Simulation summary

HSE06 predicts that a Si vacancy near the interface of SiO2 on Si(001) under 1.5% biaxial compression (site with 4 bonded Si neighbours, 2.1 Å into Si from interface 1) (remark: one site in one model; this method missed its lab check) has a transition level above valence band of amorphous SiO2 (0/-1) of 4.16 eV, a transition level below conduction band of amorphous SiO2 (0/-1) of 3.31 eV, a transition level above valence band of Si (-1/-2) of 0.94 eV, a transition level below conduction band of Si (-1/-2) of 0.00 eV, a transition level above valence band of amorphous SiO2 (-1/-2) of 4.48 eV and a transition level below conduction band of amorphous SiO2 (-1/-2) of 2.99 eV. HSE06 gives a regular Si atom (as a self-trapping site) near the interface of monoclinic HfO2(001) on amorphous SiO2 (at a depth of 0.6 Å in amorphous SiO2 from interface 1, 4-fold coordinated by O) (remark: one site in one model; a metastable level; the carrier is trapped on other atoms nearby; this method missed its lab check) a transition level above valence band of amorphous SiO2 (+1/0) of 1.51 eV, a transition level below conduction band of amorphous SiO2 (+1/0) of 5.97 eV, a transition level above valence band of monoclinic HfO2 (0/-1) of 5.68 eV, a transition level below conduction band of monoclinic HfO2 (0/-1) of 0.01 eV, a transition level above valence band of amorphous SiO2 (0/-1) of 6.22 eV and a transition level below conduction band of amorphous SiO2 (0/-1) of 1.25 eV. HSE06 predicts that an O vacancy near the interface of SiO2 on 4H-SiC, polar (0001)/(000-1) faces (a-SiO2/4H-SiC(000-1) C-face, interface 2, 3.8 Å into the a-SiO2, site bonded to 2 Si) (remark: one site in one model; a metastable level; this method missed its lab check) has a transition level above valence band of amorphous SiO2 (+1/0) of 3.02 eV and a transition level below conduction band of amorphous SiO2 (+1/0) of 4.46 eV. HSE06 gives interstitial oxygen near the interface between amorphous SiO2 and the underlying amorphous InGaZnO4 (1.7 Å into the amorphous InGaZnO4 from interface 2, bonded to 1 O at charge +2, bonded to 1 Ga + 1 In + 1 Zn at charge -2) (remark: one site in one model; the glass itself may hold the carrier; not converged with the cell's size; this method missed its lab check) a transition level above valence band of amorphous SiO2 (0/-2) of 3.25 eV and a transition level below conduction band of amorphous SiO2 (0/-2) of 4.22 eV.